DFT results

Within r²SCAN+SOC, CdHg2SSe2 (space group Cmc2_1) (remark: doubtful: the gap is so narrow that the bands may be crossed or inverted) is found to have a calculated E_gap of 0.05 eV.